Computed values

According to r2SCAN+D4, a neutral Ag vacancy ($\mathrm{V_{Ag}}$) (next to 2 Ag, 9 Al and 1 Cu) in Ag$_2$Al$_4$Cu (Imm2) (periodic cell with 35 atoms) has a N(E) within ~0.4 eV of E$_F$ of 0.326 states/eV per atom.
At the rev-vdW-DF2 level, Ag replacing Cu ($\mathrm{Ag_{Cu}}$) in CuGaHg$_2$Te$_4$ (I-42m) (1-in-4 replacement) (remark: doubtful: it includes the strain energy of another functional's geometry) shows a substitution energy of 0.06 eV.
At the PBEsol level, a neutral In vacancy in AgHg2InSe4 (I-42m) (32-atom cell) shows an avg. 1NN radial relaxation around the defect (+ outward, − inward) of -0.231 angstrom and a maximum change in position of a host atom of 0.240 angstrom.
At the r2SCAN level, the Sc$_2$SiTe(10-10) surface (R-3m) (thickness t = 4.5 Å) shows a N(E) within ~0.2 eV of E$_F$ of 0.688 states/eV per atom.
At the HSE06 level, CsKSiH6 (F-43m) shows an effective mass of electrons of 0.45 m_e.
According to HSE06, the F$_2$O$_3$Sr$_2$Ti(100) surface (P4/nmm) (thickness t = 7.5 Å) has a computed smallest direct gap of 5.061 eV.
At the HSE06 level, Br replacing O ($\mathrm{Br_{O}}$) (site 1 of 3) in a sheet of AsO$_2$ (1-in-16 replacement) (remark: doubtful) shows an E$_{vac}$ − E$_{CBM}$ of 5.52 eV.
According to HISS, a neutral Hf vacancy ($\mathrm{V_{Hf}}$) in ordered Hf$_{0.5}$Ti$_{0.5}$O$_2$ (Pnc2) (periodic cell with 24 atoms) has a computed electronic gap between occupied and empty levels of 2.109 eV, a total spin moment m$_s$ of the cell of 4 μ_B and a maximum local spin moment of 0.788 μ_B.
According to PBEsol, the (101) surface of FeCo2Al3 (P4/mmm) (5.4 Å film) has a computed electronic band gap of 0.00 eV.
According to r2SCAN, NSSc$_4$ (C2/m) has a V/N of 18.4 Å^3/atom.
At the SOGGA level, MgCdTe2 (Cm) shows a formation enthalpy of -0.53 eV per atom.
According to HSE06, a neutral In vacancy ($\mathrm{V_{In}}$) (next to 4 As) in ordered In$_{1.5}$Al$_{1.5}$NAs$_2$ (P3m1) (periodic cell with 36 atoms) has a N(E) within ~0.4 eV of E$_F$ of 0.173 states/eV per atom.
According to r2SCAN, a neutral La vacancy ($\mathrm{V_{La}}$) in AlLa$_3$O (Pm-3m) (40 atoms per supercell, pure elements as reference) (remark: doubtful) has an E$_{form}$ of 1.68 eV.
According to optB88-vdW, neutral antisite Nb on the Ti sublattice ($\mathrm{Nb_{Ti}}$) in Ge$_2$Nb$_3$SiTi$_3$ (P31m) (27 atoms per supercell, pure elements as reference) (remark: doubtful: it includes the strain energy of another functional's geometry) has an E$_{form}$ of 0.88 eV.
At the PET-MAD-S 1.6 (machine-learned potential) level, the HfPo(001) surface (Fm-3m) (thickness t = 5.9 Å) shows a surface energy γ of -0.52 J/m2.
According to r2SCAN, Sb replacing Sn ($\mathrm{Sb_{Sn}}$) (next to 2 Bi, 6 Sc and 4 Sn) in BiSc$_2$Sn$_3$ (I4$_1$/amd) (1-in-12 replacement) has a N(E) within ~0.4 eV of E$_F$ of 0.428 states/eV per atom.